First-principles data

- Y₃Pd₂Si₃ (P2₁/m, No. 11), hafnium at the yttrium position (Hf_Y) (15-fold site), substituted fraction x = 1/12: BEEF-vdW density of electronic states g(E) within roughly 0.4 eV on either side of the Fermi level 0.499 states/eV per atom
- Nb₃N₂ (R3̄c, No. 167): mBEEF density of electronic states g(E) within roughly 0.2 eV on either side of the Fermi level 0.499 states/eV per atom
- Ti₄NiGe₃ (I4/mcm, No. 140): r²SCAN density of electronic states g(E) within roughly 0.4 eV on either side of the Fermi level 0.706 states/eV per atom, near-EF spin polarization -6.03 %, largest local magnetic moment (spin contribution) 0.634 μ_B
- TiAl₅(010) surface (C2/m, No. 12), thickness t = 4.3 Å: v2-sregTM calculated electronic band gap 0.00 eV
- NbIr8 (I4/mmm), (110) surface, 17.4 Å film: HSE06 (remark: doubtful: it includes the strain energy of another functional's geometry) surface formation energy 3.17 J/m²
- InSb-IV (Cmcm), Zr substituting for In (site 2 of 2), 1 in 12: PBEsol cell length a 6.019 Å, b-axis lattice constant 6.115 Å, unit cell dimension c 17.47 Å, average bond length at the dopant site (8 nearest neighbors) 3.088 Å, relative change in volume per atom -1.888 %
- SrBeSbH(112̄0) surface (P3m1, No. 156), thickness t = 4.2 Å: HISS+SOC calculated minimum direct band gap 2.431 eV
- Ca₂NbNi₃As₄ (C222, No. 21), scandium at the calcium position (Sc_Ca), substituted fraction x = 1/6: r²SCAN density of electronic states g(E) within roughly 0.4 eV on either side of the Fermi level 0.474 states/eV per atom
- VNi₂Si₃ (P4̄m2, No. 115), bismuth at the silicon position (Bi_Si) (site 1 of 3), 8.33% Bi doping: PBEsol near-EF spin polarization 9.02 %
- NbV₇W₆ (Pm, No. 6): PBEsol average nearest-neighbor distance around V (CN = 8) 2.654 Å, average nearest-neighbor distance around Nb (CN = 8) 2.682 Å
- Cu₆BiO₈ (Fm3̄m, No. 225), neutral oxygen vacancy defect (Vac_O), 30-atom supercell, referenced to the pure elements: r²SCAN formation energy E_f 2.16 eV
- Pd14ZnAl (P4/mmm), Ni substituting for Pd (site 1 of 5), 1 in 28: r²SCAN energy of substitution 0.52 eV
- Sc₅HfN₆(010) surface (C2/m, No. 12), thickness t = 14.2 Å: PBEsol surface formation energy 2.86 J/m²
- CsAuTe(001) surface (Pmma, No. 51), thickness t = 7.3 Å: EV93 electron affinity 1.43 eV
- Ba₂Au (I4₁/amd, No. 141): r²SCAN cell length a 9.503 Å, unit cell dimension c 13.44 Å
- LaBrI₂(001) surface (P2₁/m, No. 11), thickness t = 15.0 Å: PBEsol surface formation energy 0.08 J/m²
- Ti₂Sn (P6₃/mmc, No. 194), beryllium at the tin position (Be_Sn), substituted fraction x = 1/12: SOGGA11 (remark: doubtful: it includes the strain energy of another functional's geometry) energy of substitution 1.26 eV
- CaZnGe(112̄0) surface (P6₃/mmc, No. 194), thickness t = 4.2 Å: PBEsol surface formation energy 1.07 J/m²
- Sn₂Ge₄SeTe₅ (P1, No. 1), neutral tellurium vacancy defect (Vac_Te) (site 5 of 5), 24-atom supercell, referenced to the pure elements: PET-MAD-S 1.6 (machine-learned potential) formation energy E_f 1.25 eV
- Y₃ScC₂Se₂(112̄0) surface (P3m1, No. 156), thickness t = 3.7 Å: r2SCAN+D3(BJ)-ATM (remark: doubtful: it includes the strain energy of another functional's geometry) surface formation energy 1.16 J/m²
- MnCo₄(110) surface (I4/m, No. 87), thickness t = 11.6 Å: BEEF-vdW net spin moment 2.03 Bohr magnetons per atom
- MgRuNiAl (F4̄3m, No. 216): SevenNet-l3i5 (machine-learned potential) bulk modulus B0 148 GPa
- BaZrSiO₅ (C2/c, No. 15), neutral oxygen vacancy defect (Vac_O) (site 2 of 3), 32-atom supercell, referenced to the pure elements: PBEsol formation energy E_f 6.06 eV
- Ti₂InN (R3̄m, No. 166): PBEsol density of electronic states g(E) within roughly 0.4 eV on either side of the Fermi level 0.596 states/eV per atom
- Hf₂BTe (R3̄m, No. 166), neutral boron vacancy defect (Vac_B), 28-atom supercell: optB88-vdW density of electronic states g(E) within roughly 0.4 eV on either side of the Fermi level 0.424 states/eV per atom
- Sc₉ZrAl₂ (P4/mmm, No. 123), neutral aluminum-on-scandium antisite (Al_Sc) (site 1 of 4), 24-atom supercell: HSE06 density of electronic states g(E) within roughly 0.4 eV on either side of the Fermi level 0.912 states/eV per atom
- Pb4SnSe4Te (R-3m): PBEsol bulk modulus B0 52 GPa
- Ti5Rh4Pd (P4/mmm): PBEsol softest optical mode frequency at q = 0 (negative if unstable) 47.12 cm⁻¹
- Ni₂B(001) surface (Pnma, No. 62), thickness t = 12.5 Å: HSE06 calculated electronic band gap 0.00 eV; vs experiment: bulk Ni2B (I4/mcm): band gap = 0 eV (metallic, no gap)
- MgScZr, (100) film, about 8 Å thick, with Al for the outermost Mg: LDA density of electronic states g(E) within roughly 0.2 eV on either side of the Fermi level 1.212 states/eV per atom
- PbCdSTe(112̄0) surface (R3m, No. 160), thickness t = 8.4 Å: AM05 IP 4.83 eV
- Cs₂AgBiCl₆ (I4/m, No. 87): r²SCAN (remark: doubtful) harmonic mean of the directional hole effective masses 0.416 m_e